Computed values

Formula; Space group; Theory; Remark; D(E) averaged from about 0.2 eV below to about 0.2 eV above EF [states/eV per atom]; Average electron speed at the Fermi level [10⁵ m/s]
CoFe; Pm-3m, cubic; optB86b-vdW; doubtful; 3.340; 1.632